crystal; space group; theory; remark; enthalpy of mixing ΔH_mix from the P2/m end members Sc3In3Ga2N8 and Sc3In3Al2N8 [meV per atom]
Sc3In3AlGaN8; P2/m; DFT-LDA; doubtful: it includes the strain energy of another functional's geometry; 0.339